DFT results

Crystal	Symmetry	System	Theory	Remark	Result
W4Mo5(110)	I4/mmm, no. 139	13.3 Å thick film	r2SCAN	-	mean distance to the nearest neighbour 2.683 Å; distance between the film's outermost nuclei 11.01 Å; shortest distance between two atoms 2.657 Å
Sc6Zn6Sn2Si	C2/m	-	vdW-DF2	-	calculated band gap 0.00 eV
Ga2Al2N3As	P1, no. 1	neutral antisite aluminum on the arsenic sublattice (Al(As)) (next to 1 Al and 3 Ga), 32-atom simulation cell	PBEsol+D3(BJ)	-	density of states within about 0.4 eV of the Fermi level 0.112 states/eV per atom
SiGe	P3m1, no. 156	arsenic dopant on a germanium site (As(Ge)) (site 1 of 3), 1 out of 12	PBEsol	-	substitution energy 0.44 eV
Ir3Co5	I4/mmm, no. 139	copper dopant on a cobalt site (Cu(Co)) (next to 8 Co and 4 Ir), 1 out of 20	PBEsol	doubtful: two programs disagree under PBEsol	net spin moment of the cell 26.38 μB
Mg2VO4	Fd-3m, no. 227	phosphorus dopant on an oxygen site (P(O)), 1 out of 16	PBEsol+U	-	density of states within about 0.4 eV of the Fermi level 0.169 states/eV per atom; spin polarisation near the Fermi level 71.37 %; net spin moment of the cell 3 μB; largest spin moment on one atom 1.332 μB
Ca4Zn4As3PH4	Cm, no. 8	-	PET-OMat-S (machine-learned potential)	-	volume 17.9 Å³/atom
Pd7AlGe2(100)	I4/mmm, no. 139	8.0 Å thick film	optPBE-vdW	doubtful: it includes the strain energy of another functional's geometry	surface energy 1.31 J/m2
lutetium dodecaboride(001)	Fm-3m, no. 225	7.4 Å thick film	r2SCAN	-	density of states within about 0.2 eV of the Fermi level 0.247 states/eV per atom
Ti2TaSi6	C222, no. 21	-	r2SCAN	-	elastic Debye temperature 676.5 K
perovskite zinc metagermanate	Pnma, no. 62	-	HSE06	-	lattice constant a 5.071 Å; lattice constant b 7.306 Å; lattice constant c 4.990 Å
Mn3Ge	I4/mmm	neutral Mn-on-Ge antisite, 32-atom cell, Mn-rich	PBEsol	-	formation energy 0.23 eV
Hf5S8Se2	P3m1, no. 156	nitrogen dopant on a sulfur site (N(S)) (site 6 of 8), 1 out of 24	r2SCAN+D3(BJ)	-	lattice constant a 3.631 Å; lattice constant c 29.83 Å; mean distance from the doped site to its 3 nearest neighbours 2.039 Å; change in volume per atom -0.901 %
CuAg3Sb4S8	Pm, no. 6	-	r2SCAN	-	formation energy -0.27 eV/atom
silver thiophosphate	Pmn2_1, no. 31	tin dopant on a silver site (Sn(Ag)) (site 1 of 2), 1 out of 12	r2SCAN	-	lattice constant a 7.977 Å; lattice constant b 6.711 Å; lattice constant c 6.515 Å; mean distance from the doped site to its 4 nearest neighbours 2.751 Å; change in volume per atom 1.453 %
ScIrRh6	Fm-3m	-	LDA	-	density of states within about 0.4 eV of the Fermi level 0.935 states/eV per atom